DFT results

| crystal | symmetry | method | result | experiment |
|---|---|---|---|---|
| HgHfO3 | No. 167 | r²SCAN | energy of formation -2.37 eV per atom | - |
| Pa2O5 (diprotactinium pentoxide) | No. 166 | r²SCAN | density 11.27 g/cm³; cohesive energy 7.47 eV/atom | Pa2O5 (cubic fluorite-related, Fm-3m): density 11.14 g/cm³ |
| HgHfN2 | No. 166 | r2SCAN+D4 | density 11.35 g/cm³; energy above competing phases 280 meV/atom | - |
| EuAuSi | P-6m2 | r²SCAN | shear modulus 33 GPa; Young's modulus 86 GPa | - |
| MnCo2Rh3 | No. 123 | r²SCAN | volume 13.1 Å³ per atom | - |
| Gd2ZnIn | No. 225 | PBE | bulk modulus 54 GPa | - |
| Li3Ni2Cr3O8 | No. 22 | r2SCAN+U | volume 8.8 Å³ per atom | - |
| NiMnO2(OH)2 | P-3m1 | r2SCAN+rVV10 | computed band gap 0.00 eV | - |